clean molybdenum (110) versus OH-terminated amorphous SiO2 (4.1 OH/nm²), initial uptake of MoOCl4 after the inhibitor ethanol (100 Pa; a layer with a one-molecule gap in each cell wherever it stays), precursor pressure of 10 Pa by transition-state theory on r2SCAN+rVV10 (no better than guessing on published processes) (remark: this method missed its lab check on sticking probabilities; first steps on ideal surfaces, not a film's selectivity; one patch of a glass that a learned potential made; the slab has a lower form; this approach missed its lab check on selectivity; uptake on Mo(110) is rough) -> log10 of the uptake selectivity for Mo(110) over SiO2 (ratio of rates) at 250 °C 1.2